{"formula": "tetragonal Mn₂Fe₃Al₄", "sg": "I4/mmm, No. 139", "xc": "r2SCAN", "cell volume per atom [Å³/atom]": 13}
{"formula": "WB₂(0001) (P6₃/mmc)/InGaN₂(100) (Pmc2₁) [wurtzite (11-20)] interface", "xc": "r²SCAN+rVV10", "closest atomic contact across the interface [angstrom]": 1.99, "interfacial dipole shift [eV]": 1.14}
{"formula": "Al₂O₃(100) (C2/m)/YCuO₂(112̄0) (P6₃/mmc) stack", "xc": "r²SCAN+rVV10 with HSE06 band edges", "band offset VBM(Al₂O₃) − VBM(YCuO₂) [eV]": -1.93, "band offset CBM(Al₂O₃) − CBM(YCuO₂) [eV]": 0.782}
{"formula": "Ga₃PO₇(112̄0) (R3m)/CaF₂(111) (Fm3̄m) interface", "xc": "r²SCAN+rVV10", "interfacial work of separation [J m⁻²]": 1.11, "closest atomic contact across the interface [angstrom]": 1.84, "interfacial dipole shift [eV]": 1.25}